r2SCAN meta-GGA predicts that YRhIn2 [Cmcm] has a mean Bader basin volume (Y) of 16.7 Å³, a mean Bader basin volume (Rh) of 23.6 Å³ and a mean Bader basin volume (In) of 23.2 Å³.